DFT results

La2NiGa3 (Pmm2) by DFT-HSE06 => density of electronic states g(E) within roughly 0.2 eV on either side of the Fermi level 0.512 states/eV per atom
rhombohedral Sc4In3N7 (R3m) by DFT (LDA) (remark: doubtful: it includes the strain energy of another functional's geometry) => E_form -1.30 eV per atom